O at a vacancy of Ir near Ir on Al's site in IrAl (space group Pm-3m) was studied in RPBE (remark: not checked against measurements; may not be converged with the cell's size), where its formation energy relative to that of interstitial O next to a vacancy of Al equals -0.58 eV.